Q: What does r²SCAN+rVV10 give for the reaction O-H* + AlMe3 → O-AlMe2* + CH4 (AlMe3 = trimethylaluminium) at a full inhibitor layer of acetic acid (bound by AcOH + OH* → C2H3O2* + H2O; 3.4 per nm²), less one molecule per cell, on amorphous SiO₂ with 4.1 OH/nm² (surface cell area 1.45 nm²) (remark: one patch of a glass that a learned potential made; the slab has a lower form)?
A: The Bader partial charge on the reacting O atom in the transition-state structure is -1.58 e, the Bader partial charge on the reacting H atom in the transition-state structure is 0.55 e, the Bader partial charge on the reacting Al atom in the transition-state structure is 2.42 e and the Bader partial charge on the reacting C atom in the transition-state structure is -0.69 e.